Compound; Symmetry; Functional; Calculated energy band gap [eV]
rhombohedral MoSTe; R3m; HSE06@PBE; 0.75